First-principles data

formula, symmetry, system, functional, remark, result
InGaAl4N6, Cm, -, PBEsol, -, volume per atom 11.4 Å3/atom
GeIn2Te4, R3m, "sheet, 2 layers", r2SCAN+rVV10, doubtful, work function 5.27 eV